First-principles data

According to LC-ωPBE, Na₃Li₃TePo₂ (Imm2, orthorhombic) (remark: doubtful: it includes the strain energy of another functional's geometry) has an excess enthalpy over a mechanical mixture of Immm Na₆TePo₂ and Immm Li₆TePo₂ of 50.07 meV per atom.